Computed values

the gas-phase reaction Si(nPr)Cl3 → SiHCl3 + propene was studied in r2SCAN-D4//PBE0-D3(BJ) (remark: not checked against measurements), where its enthalpy of activation at 298 K (one step) equals 301.1 kJ mol⁻¹.
the aqueous cleavage of the Zn-O bond of Zn(OH)(H2O)2-OZn(OH)(H2O)2 (a cluster model of an oxide of In, Ga, Zn or Sn, such as IGZO or ITO) by NH3 (3 further explicit waters, etchant at 1 mol/L, a path on which the metal first binds the new group) was studied in PBE0-D3(BJ)/SMD//B3LYP-D4 (remark: this method missed its lab check; the metal has fewer neighbors than in many solids, so may react far more easily than its film; the metal may hold too few waters; ωB97M-V's barriers on metals are below measured ones; forms with a further bridge, which can be much lower, were left out), where its ΔG‡ at 25 °C (maximum rise in G from the reactants or any prior minimum) equals 38.8 kJ mol⁻¹ and its base-10 logarithm of the per-bond Eyring rate in s⁻¹ at 25 °C and an etchant concentration of 1 mol L⁻¹ equals 6.0.
The reaction Ru(EtCp)2 → Ru(EtCp)* + EtCp* (Ru(EtCp)2 = bis(ethylcyclopentadienyl)ruthenium) at a full inhibitor layer of butanal (bound by butanal → C4H7O* + ½ H2; 5.9 per nm²) on pristine Mo(110) (supercell area of 1.54 nm²) was studied in r2SCAN+rVV10 (remark: not checked against measurements; a structure isn't fully relaxed; from a constrained structure, not a true saddle), where its apparent activation energy relative to the separated reactants equals 8.16 eV, its barrier height measured from the adsorbed state equals 8.78 eV and its ΔE‡ shift of the TS level by the inhibitor (inhibited − uninhibited, best site on each) equals 10.65 eV.
Within RPBE//rev-vdW-DF2, RuCp2 adsorbed on Ru(10-15) precovered with 1.8 (Cp) per nm² (A = 1.69 nm²) (remark: the same calculation in rev-vdW-DF2 missed its lab check on clean surfaces; an adsorbed state may be short-lived; it binds differently on the clean surface) is found to have a ΔΔE_ads vs. clean surface (positive = weaker binding) of 1.38 eV.
the gas-phase reaction Ga(NEt2)3 → Ga(NHEt)(NEt2)2 + C2H4 was studied in PBE0-D3(BJ) (remark: not checked against measurements), where its 298 K reaction enthalpy equals 88.2 kJ mol⁻¹ and its ΔS(298 K, 1 bar) for the reaction equals 171 J/(mol K).
Within rev-vdW-DF2, CH3CHOH* → CH2CHOH* + H* on Co(0001) (remark: not checked against measurements) is found to have a surface reaction energy ΔE, each adsorbate in its own cell of -0.38 eV.
the aqueous conversion of [VO(O2)(OH)(H2O)3] (distorted pentagonal bipyramidal, singlet, ligand bound by 2 O) to [VO(O2)(OH)(H2O)2] (trigonal prismatic, singlet, ligand bound by 2 O) (balanced by liquid water; ligand, in any protonation state: peroxide) was studied in r2SCAN-D4/SMD//B3LYP-D4 with no outer waters (remark: not checked against measurements), where its standard-state Gibbs free energy change (25 °C) equals -21.2 kJ mol⁻¹.
The reaction SiH2Cl2(g) → SiHCl2* + H* (dissociative adsorption) at the two atoms of one dimer (bare Ge and bare Ge) on clean Ge(001)-(2×1) surface, εxx = εyy = +1.5% (surface supercell of 2.64 nm²) was studied in transition-state theory on r2SCAN+rVV10 (remark: this method missed its lab check on barriers), where its log10 of the reaction rate per free site in s⁻¹ from the gas at 1 Torr and 300 °C equals 0.6, its log10 of the reaction rate per free site in s⁻¹ from the gas at 1 Torr and 400 °C equals 0.7, its log10 of the reaction rate per free site in s⁻¹ from the gas at 1 Torr and 500 °C equals 0.8, its log k (base 10, s⁻¹) referenced to the adsorbed state, T = 300 °C equals 8.3, its log k (base 10, s⁻¹) referenced to the adsorbed state, T = 400 °C equals 8.8 and its log k (base 10, s⁻¹) referenced to the adsorbed state, T = 500 °C equals 9.2.
gaseous Cd(OH)⁻ (singlet, anion of: hydroxocadmium) was studied in ωB97X-D3(BJ), where its harmonic wave number ν̃ of vibration 1 of 3 in order of increasing energy equals 344 1/cm, its harmonic wave number ν̃ of vibration 2 of 3 in order of increasing energy equals 460 1/cm and its harmonic wave number ν̃ of vibration 3 of 3 in order of increasing energy equals 3842 1/cm.
Ta on Hf's site in HfO2 (Pca21) (net spin 0 μB at charge -3 and 1 μB at charge -4) was studied in HSE (remark: such values missed their lab check), where its reorganisation energy λ for q = -3, starting at the q = -4 equilibrium geometry equals 1.22 eV, its mean number of phonons emitted (Huang–Rhys factor) on relaxing in charge state -3 from the charge -4 geometry equals 58, its effective phonon energy ħΩ in charge state -3, along the -3/-4 configuration coordinate equals 17 meV, its reorganisation energy λ for q = -4, starting at the q = -3 equilibrium geometry equals 0.95 eV, its mean number of phonons emitted (Huang–Rhys factor) on relaxing in charge state -4 from the charge -3 geometry equals 50 and its effective phonon energy ħΩ in charge state -4, along the -3/-4 configuration coordinate equals 14 meV.
Within a collision-limit estimate on CCSD(T)//PBE0-D3(BJ), the gas-phase reaction [La(vinyl)3]2 → 2 La(vinyl)3 (remark: not checked against measurements) is found to have a log10 of the upper limit to the high-pressure-limit rate constant (s⁻¹) at 200 °C of -2.4, a log10 of the upper limit to the high-pressure-limit rate constant (s⁻¹) at 300 °C of 1.5 and a log10 of the upper limit to the high-pressure-limit rate constant (s⁻¹) at 400 °C of 4.2.
tetragonal TiAl (P4/mmm, no. 123) (L10 structure, in tension along [001], other stresses relaxed) was studied in r²SCAN, where its volumetric strain at a tensile strain of 1% equals 0.4 %, its volumetric strain at a tensile strain of 2.5% equals 1.0 %, its volumetric strain at a tensile strain of 5% equals 2.0 %, its volumetric strain at a tensile strain of 7.5% equals 3.0 %, its volumetric strain at a tensile strain of 10% equals 4.0 % and its volumetric strain at a tensile strain of 12.5% equals 5.1 %.